Simulation summary

| Compound | Space group | measured | Theory | Result |
|---|---|---|---|---|
| RbCaVF6 | Imma | - | r2SCAN+U shifted to the HSE06 gap | refractive index at long wavelengths 1.46; electronic permittivity 2.14; refractive index at 589 nm 1.47; birefringence at long wavelengths 0.047; birefringence at 589 nm 0.050; Abbe number 77 |
| AlMoF6 | Fm-3m | - | r2SCAN+U shifted to the HSE06 gap | refractive index at long wavelengths 1.45; electronic permittivity 2.11; refractive index at 589 nm 1.46; Abbe number 70; onset of direct absorption at 1 per μm 5.22 eV; calculated onset above band gap 0.71 eV |
| Li3LaSb2 | P-3m1 | - | r2SCAN shifted to the HSE06 gap | refractive index at long wavelengths 3.55; electronic permittivity 12.6; refractive index at 589 nm 3.90; birefringence at long wavelengths 0.040; birefringence at 589 nm 0.760; onset of direct absorption at 1 per μm 1.15 eV |
| Tl5SbSe4 | C2/m | - | r2SCAN+rVV10 shifted to the HSE06 gap | refractive index at long wavelengths 4.01; electronic permittivity 16.1; refractive index at 589 nm 5.03; birefringence at long wavelengths 0.058; birefringence at 589 nm 1.239; onset of direct absorption at 1 per μm 0.61 eV |
| alpha-Al2O3 | R-3c | refractive index = 1.77 (corundum, 298 K), electronic permittivity = 3.1 (single crystal, 300 K), size of the birefringence = 0.0079 (sapphire, single crystal, at 900 nm) | r2SCAN shifted to the HSE06 gap | refractive index at long wavelengths 1.71; electronic permittivity 2.92; refractive index at 589 nm 1.72; birefringence at long wavelengths 0.010; birefringence at 589 nm 0.010; Abbe number 95 |
| PdAuF6 | P-1 | - | r2SCAN shifted to the HSE06 gap | refractive index at long wavelengths 2.28; electronic permittivity 5.22; refractive index at 589 nm 2.93; birefringence at long wavelengths 0.474; birefringence at 589 nm 1.290; onset of direct absorption at 1 per μm 2.23 eV |
| CsGdO2 | R-3m | - | r2SCAN shifted to the HSE06 gap | refractive index at long wavelengths 1.93; electronic permittivity 3.74; refractive index at 589 nm 1.97; birefringence at long wavelengths 0.058; birefringence at 589 nm 0.061; Abbe number 36 |
| Na2MnCl4 | Cmmm | - | r2SCAN+U+rVV10 shifted to the HSE06 gap | refractive index at long wavelengths 1.65; electronic permittivity 2.73; refractive index at 589 nm 1.67; birefringence at long wavelengths 0.021; birefringence at 589 nm 0.023; Abbe number 45 |
| Eu3V2O8 | C2 | - | r2SCAN shifted to the HSE06 gap | refractive index at long wavelengths 2.76; electronic permittivity 7.62; refractive index at 589 nm 1.13; birefringence at long wavelengths 0.155; birefringence at 589 nm 0.156; onset of direct absorption at 1 per μm 1.39 eV |
| KCuPdS5 | P2_1/m | - | r2SCAN shifted to the HSE06 gap | refractive index at long wavelengths 2.74; electronic permittivity 7.48; refractive index at 589 nm 3.97; birefringence at long wavelengths 0.144; birefringence at 589 nm 1.233; onset of direct absorption at 1 per μm 2.07 eV |
| C16H4N2S2F6 | P-1 | - | r2SCAN+rVV10 shifted to the HSE06 gap | refractive index at long wavelengths 2.01; electronic permittivity 4.03; refractive index at 589 nm 2.22; birefringence at long wavelengths 0.904; birefringence at 589 nm 1.318; onset of direct absorption at 1 per μm 3.00 eV |
| NaH4I | Immm | - | r2SCAN+rVV10 shifted to the HSE06 gap | refractive index at long wavelengths 1.55; electronic permittivity 2.40; refractive index at 589 nm 1.58; birefringence at long wavelengths 0.087; birefringence at 589 nm 0.093; Abbe number 29 |